Simulation summary

r2SCAN gives Sb substituting for Se in a sheet of CrSeBr (1 in 12) a ΔE_sub of 2.45 eV. PBEsol predicts that the Ti_V defect (8-fold site) in V₃Ag₂ intermetallic (I4/mmm) (substitution level 1/15) has a ΔE_sub of 0.31 eV. PBEsol gives the neutral V_In defect in InSr₂SbO₆ (P2₁/c) (periodic cell with 40 atoms) a net μ_spin per cell of 3 Bohr magnetons and a maximum spin magnetic moment on a single atom of 0.267 Bohr magnetons. r2SCAN gives a (1 1 0) slab of Mg₂Sc₃Ni₂ intermetallic (Cmmm) (3.6 Å slab) a magnetic moment of 0.26 μB per atom. PBEsol predicts that a film, in (010) orientation, of LiFePb₂O₆ (lithium iron lead oxide) (~8 Å thick, indexed on the ordered crystal's axes, outermost Pb replaced by Sn) has a maximum spin magnetic moment on a single atom of 3.692 Bohr magnetons. r²SCAN+D3(BJ) gives the neutral Se_Sn defect in a sheet of Pd₅SnSe₂ (palladium tin selenide) (periodic cell with 32 atoms) a computed E_LUMO − E_HOMO of 0.000 eV. SCAN predicts that Ba₂MgH₆ (barium magnesium hydride) (Fm3̄m) (remark: doubtful: it includes the strain energy of another functional's geometry) has a formation energy per atom of -0.54 eV/atom. rev-vdW-DF2 predicts that La₂PdSi₃ (lanthanum palladium silicide) (Fmmm) has a density of states within about 0.4 eV of the Fermi energy of 0.449 states/eV per atom. r2SCAN gives the Al_Si defect (site 2 of 3) in SiO₂ (silica) (C2/m) (substitution level 1/12) a computed max. energy gap near E_F of 6.117 eV and a computed E_LUMO − E_HOMO of 0.000 eV. Experimentally, undoped SiO2 (hexagonal, P3121) has a band gap of 8.9 eV (direct). r2SCAN predicts that a (1 0 0)-oriented ordered Ga₀.₈Al₀.₂Sb surface (I4̄) (4.8 Å slab) (remark: doubtful: it includes the strain energy of another functional's geometry) has a specific surface energy of 0.86 J/m2. MS1 gives the (010) surface of SrHOBr (C2/m) (4.2 Å film) an electron affinity of 1.37 eV. MS-B86bl gives SrS₃ (strontium trisulfide) (Aea2) a mean atomic volume of 26.8 Å³ per atom. BEEF-vdW gives the (11-20) surface of Pd2Cu7 (P-31m) (9.0 Å film) a work function φ of 4.84 eV. PBEsol predicts that ScGe₂ (scandium digermanide) (P2₁/m) has a compression modulus of 90 GPa. HSEsol gives the Bi_Mo defect in MoN (molybdenum mononitride) (P3m1) (substitution level 1/18) a density of states within about 0.4 eV of the Fermi energy of 0.400 states/eV per atom. PBEsol predicts that YAu₂ intermetallic (I4/mmm) has a density of states within about 0.2 eV of the Fermi energy of 0.362 states/eV per atom and a mean carrier speed at the Fermi energy of 6.446 10⁵ m/s.